According to PBEsol, Ti2BN (Cmcm) (+1.5% shear strain between [100] and [010]) has a density of states within about 0.2 eV of the Fermi level of 0.357 states/eV per atom, an energy relative to the unstrained cell of 0.946 meV/atom and a shear stress of 2.114 GPa. At the optB88-vdW level, Ti3S (R-3c) shows a density of states within about 0.2 eV of the Fermi level of 1.048 states/eV per atom.